Calculated properties

single S adatom on the Ni(100) surface by RPBE -> nearest Ni neighbor distance at the minimum-energy binding site 2.21 angstrom, adatom z coordinate at its ground-state site, with the clean surface's topmost atom at z = 0 1.35 angstrom, q<sub>Bader</sub> at the most stable adsorption site -0.57 e, magnitude of the adatom's Hirshfeld magnetic moment (spin only) at the lowest-energy site 0.05 μB